Calculated properties

Within r²SCAN+rVV10, an O atom (bonded to O, and to W of the surface) of intact adsorbed O2 on clean W(110) surface (adsorbate coverage of 0.88 per nm²) (remark: at best metastable, as a reacted form is lower) is found to have an O–O bond length of 1.27 Å, an adsorbate–surface O–W bond length of 1.82 Å and a height along the surface normal, measured from the adsorbate-free slab's topmost heavy atom of 2.1 Å.
The reaction PH2* → PH* + H* (decomposition of an adsorbed fragment; the group's H moves to a surface Si atom that is three or more bonds from its site, and its P atom bonds to a surface Si atom that is bonded to its site) at two neighbouring rebonded atoms at a step's foot (Si-PH2 and Si-H) on otherwise clean Si(001)-(2×1) with rebonded SB step edges (surface supercell of 4.73 nm²) was studied in r²SCAN+rVV10 (remark: a bare dimer is flat rather than buckled in some state; the steps were kept buckled, though a level form with spins is lower in some methods), where its d(H-Si) of the new bond, product equals 1.49 Å and its d(P-Si) of the new bond, product equals 2.28 Å.
An ordered monolayer of the carboxylic acid C13H23F3O2 (R-COOH → RCOO* + ½ H2, R = 12,12,12-trifluorododecyl) on clean NiAl(110) (molecules packed at 2.89 per nm², 1 to a cell) was studied in r²SCAN+rVV10 on rev-vdW-DF2 geometries (remark: not checked against measurements), where its ΔE_rxn per molecule (vs uncoated surface + gas, negative if favourable) equals -2.47 eV and its bare-substrate work function equals 4.88 eV.
A Ga atom (bonded to 4 O; 2.33 Å from the defect) at interstitial H (charge -1; as a hydroxyl; nearest metals Ga at 2.2 Å, Ga at 2.3 Å, Ga at 2.3 Å, Ga at 2.6 Å and Ga at 2.7 Å) in amorphous In-Ga oxide (In:Ga = 1:5) was studied in r2SCAN (remark: such values missed their lab check; a learned potential made the glass; metals trap two of the electrons, and in HSE06 such forms are almost never as stable as charge +1; includes a lasting rearrangement of the glass), where its nuclear quadrupole coupling constant C_Q of ⁷¹Ga equals -16.9 MHz and its asymmetry parameter of the nuclear quadrupole interaction equals 0.81.